Computed values

SnGe₄Se₂Te₃ [R3m, No. 160], Sb dopant on a Se site (site 1 of 2), 1 in 8 by r²SCAN -> substitution energy E_sub 0.7 eV
MgHfZrZn [P4mm], W substituting for Hf, 1 in 8 by r²SCAN -> density of states N(E) averaged over approximately E_F ± 0.4 eV 0.665 states/eV per atom
FeIrPt₆(1 0 0) [I4/mmm, No. 139], 3.9 Å film by PBEsol+SOC -> surface energy σ 2.4 J/m²
LaSnO(1 0 0) [P4/nmm, No. 129], 6.1 Å film by HSEsol (remark: doubtful: it includes the strain energy of another functional's geometry) -> surface energy σ 0.7 J/m²
Cs2NaScH6 [Fm-3m] by HSE06 -> ΔH_f -0.3 eV per atom
In2GaP2Sb [Cm] by HSE12s -> calculated smallest direct gap 0.655 eV
Ga4NP2Sb [P3m1] by r²SCAN+SOC -> density of states N(E) averaged over approximately E_F ± 0.4 eV 0.097 states/eV per atom
CaLaPt₄In₂(112̄0) [P6̄m2, No. 187], 11.5 Å film by HISS -> work function φ 3.7 eV
Sc₃Rh₄Ga [R3̄m, No. 166], neutral Ga-on-Sc antisite (14-fold site), 32-atom cell by optPBE-vdW -> density of states N(E) averaged over approximately E_F ± 0.4 eV 0.386 states/eV per atom
MgW₄Ir₅ [P4/mmm, No. 123], Cr dopant on a W site (site 1 of 2), 1 in 16 by PBEsol -> substitution energy E_sub 0.3 eV
Cs2GeSe4 [P-1], neutral Se-on-Ge antisite, 28-atom cell, from the pure elements by PET-OMAD-S (machine-learned potential) -> formation enthalpy 1.9 eV
Y2VAsO8 [I-4m2], neutral O vacancy (next to 1 V), 36-atom cell, from the pure elements by HSE06 (remark: doubtful: it includes the strain energy of another functional's geometry) -> formation enthalpy 5.2 eV